Calculated properties

GGA-PBE run on Y₃Au₃Sb₄ [#220] finished: mass density = 9.07 g/cm3, energy above the lowest-energy combination of other phases = -49 meV/atom, cohesive energy (E_coh) = 4.08 eV per atom [measured: density 9.35 g/cm³ (directly measured density)]
r2SCAN+rVV10 run on Fr3InCl6 [R-3c] finished: mass density = 4.26 g/cm3, energy above the lowest-energy combination of other phases = 19 meV/atom
r²SCAN run on BeHF [#119] finished: mass density = 1.47 g/cm3, energy above the lowest-energy combination of other phases = 62 meV/atom, cohesive energy (E_coh) = 4.07 eV per atom
r²SCAN run on SrLaNiO₄ [#65] finished: mass density = 6.40 g/cm3, energy above the lowest-energy combination of other phases = -21 meV/atom, cohesive energy (E_coh) = 5.77 eV per atom
r2SCAN+rVV10 run on KNaBiAs [#14] finished: mass density = 4.57 g/cm3, cohesive energy (E_coh) = 2.36 eV per atom
r²SCAN run on La₂CuAu₂Al₅ [#72] finished: mass density = 7.11 g/cm3, energy above the lowest-energy combination of other phases = 8 meV/atom, cohesive energy (E_coh) = 4.33 eV per atom, DOS at the Fermi level = 0.41 per eV per atom
r2SCAN+rVV10 run on Nb₄SiSb₂ [#140] finished: mass density = 8.03 g/cm3, cohesive energy (E_coh) = 5.90 eV per atom, DOS at the Fermi level = 0.593 per eV per atom
r²SCAN run on Re₃Ni₃B₂P [#189] finished: mass density = 13.74 g/cm3, energy above the lowest-energy combination of other phases = 84 meV/atom, cohesive energy (E_coh) = 6.10 eV per atom, DOS at the Fermi level = 0.23 per eV per atom
GGA-PBE run on Ti₅Nb₂In₂B₁₀ [#156] finished: mass density = 6.03 g/cm3, energy above the lowest-energy combination of other phases = 26 meV/atom, cohesive energy (E_coh) = 6.50 eV per atom, DOS at the Fermi level = 0.24 per eV per atom
r2SCAN+rVV10 run on ClO₂F [#1] finished: mass density = 2.23 g/cm3, cohesive energy (E_coh) = 2.27 eV per atom
r²SCAN run on AlB2-type LuB₂ finished: mass density = 9.79 g/cm3, energy above the lowest-energy combination of other phases = -170 meV/atom, cohesive energy (E_coh) = 6.34 eV per atom, DOS at the Fermi level = 0.26 per eV per atom [measured: density 9.76 g/cm³ (hexagonal)]
r²SCAN run on Fe₃Ir₄Be [#164] finished: mass density = 15.35 g/cm3, energy above the lowest-energy combination of other phases = 27 meV/atom, cohesive energy (E_coh) = 6.05 eV per atom, DOS at the Fermi level = 0.28 per eV per atom
r2SCAN+U run on LiAgCrF₆ [#15] finished: mass density = 4.35 g/cm3, energy above the lowest-energy combination of other phases = -7 meV/atom
r2SCAN+rVV10 run on CsGdBeTe3 [Cmcm] finished: mass density = 5.38 g/cm3, energy above the lowest-energy combination of other phases = 29 meV/atom, cohesive energy (E_coh) = 3.97 eV per atom
r²SCAN run on LaB₃C₃ [#223] finished: mass density = 5.81 g/cm3, energy above the lowest-energy combination of other phases = 306 meV/atom, cohesive energy (E_coh) = 6.61 eV per atom
r²SCAN run on orthorhombic LaLuO₃ finished: mass density = 8.21 g/cm3, energy above the lowest-energy combination of other phases = -12 meV/atom, cohesive energy (E_coh) = 7.14 eV per atom
r²SCAN run on GdBi₂O₄I [#123] finished: mass density = 8.46 g/cm3, energy above the lowest-energy combination of other phases = -67 meV/atom, cohesive energy (E_coh) = 4.71 eV per atom
GGA-PBE run on Ba₂Pt₂Ge [#43] finished: mass density = 9.22 g/cm3, cohesive energy (E_coh) = 4.49 eV per atom, DOS at the Fermi level = 0.30 per eV per atom
r²SCAN run on half-Heusler CePtBi finished: mass density = 11.16 g/cm3, energy above the lowest-energy combination of other phases = -96 meV/atom, cohesive energy (E_coh) = 5.10 eV per atom
r2SCAN+rVV10 run on Na₄HgP₂ [#166] finished: mass density = 3.27 g/cm3, energy above the lowest-energy combination of other phases = -9 meV/atom, cohesive energy (E_coh) = 2.22 eV per atom
r²SCAN run on Pb₆Cu₂Sn₂Se₉ [#12] finished: mass density = 7.43 g/cm3, cohesive energy (E_coh) = 3.35 eV per atom
r²SCAN run on TiFe₆Ga₆ [#12] finished: mass density = 7.49 g/cm3, energy above the lowest-energy combination of other phases = 21 meV/atom, cohesive energy (E_coh) = 4.02 eV per atom, DOS at the Fermi level = 0.46 per eV per atom
GGA-PBE run on TaRuB [Pmma] finished: mass density = 13.21 g/cm3, energy above the lowest-energy combination of other phases = 14 meV/atom, cohesive energy (E_coh) = 7.66 eV per atom, DOS at the Fermi level = 0.56 per eV per atom
r2SCAN+U run on NiB₂O₄ [#15] finished: mass density = 4.46 g/cm3, energy above the lowest-energy combination of other phases = -4 meV/atom